Simulation summary

| Formula | System | Method | Remark | Electrostatic potential offset between vacuum plateaus (top minus bottom) [mV] | ω_shear (rigid layers) [cm-1] | Interlayer breathing frequency ω_LB in the rigid-layer model [cm-1] | Change in average atomic-site electrostatic potential from the bottom layer to the top layer [mV] |
|---|---|---|---|---|---|---|---|
| a parallel bilayer of GaSe-type AlTe in AbbA BccB stacking | sites lettered from the bottom, anions in capitals | rev-vdW-DF2 | not checked against measurements | -26.3 | 13.7 | 24.5 | -28.9 |